At the r²SCAN level, B-Nb2O5 (C2/c) shows a magnetic moment per atom of 0.00 Bohr magnetons per atom.
According to r²SCAN, CsAuSi2Cl6 (Pa-3, No. 205) has a magnetic moment per atom of 0.00 Bohr magnetons per atom.
At the r²SCAN level, ordered Hf1.5Zr0.5C (R-3m, No. 166) shows a magnetic moment per atom of 0.00 Bohr magnetons per atom.
At the r²SCAN+U level, gadolinium titanium tantalate (Pna21, No. 33) (remark: the magnetic order is undecided) shows a magnetic moment per atom of 0.00 Bohr magnetons per atom.
According to r²SCAN, Li2Lu2Y4N7 (I4/mmm, No. 139) has a magnetic moment per atom of 0.00 Bohr magnetons per atom.
At the r²SCAN+U level, Ba2ZnNpO6 (Fm-3m, No. 225) shows a magnetic moment per atom of 0.00 Bohr magnetons per atom.
According to r²SCANh, BiCdO3 (R3, No. 146) has a magnetic moment per atom of 0.00 Bohr magnetons per atom.
According to r²SCAN, Ta3Co2Ni4Zn3 (P-3m1) has a magnetic moment per atom of 0.00 Bohr magnetons per atom.
According to r²SCAN, Zr4Mo3Re3Tc2 (Pm, No. 6) has a magnetic moment per atom of 0.00 Bohr magnetons per atom.
According to r²SCAN, CaMg4HgSi (P4/mmm, No. 123) has a magnetic moment per atom of 0.00 Bohr magnetons per atom.
According to HSE, ordered HgGa2Ge0.5Si0.5P4 (P2, No. 3) has a magnetic moment per atom of 0.00 Bohr magnetons per atom.
According to r²SCAN, Ag4Zn (P213, No. 198) has a magnetic moment per atom of 0.00 Bohr magnetons per atom.
According to r²SCAN, NaCaTa2O4F (P-6c2, No. 188) has a magnetic moment per atom of 0.00 Bohr magnetons per atom.
According to r²SCAN, BeCo2O4 (P63mc, No. 186) has a magnetic moment per atom of 0.00 Bohr magnetons per atom.
According to r²SCAN, Cu3Sn (I4/mmm, No. 139) has a magnetic moment per atom of 0.00 Bohr magnetons per atom.
According to r²SCAN, CeZr7O16 (P-42m, No. 111) has a magnetic moment per atom of 0.00 Bohr magnetons per atom.